First-principles data

compound; functional; remark; ΔE_seg (reference: most stable solute site in bulk Ru, negative = segregation favored) [eV]
Ga diffusion along the [1-210] symmetric tilt boundary with a (10-11) boundary plane in hcp Ru; r2SCAN; this method missed its lab check; -0.59